Simulation summary

one-shot HSE06 on r²SCAN+rVV10 orbitals and geometries gives a free-standing (001) film of 7 cation layers cut from tetragonal (P42/nmc) ZrO2 (indexed on a 3.6 × 3.6 × 5.2 Å cell, bare) (remark: not checked against measurements; the k-mesh can miss a band edge) an ionisation energy (mean of both faces) of 8.37 eV, an EA (average of both surfaces) of 3.25 eV and a calculated band gap (counting any surface states) of 5.1 eV.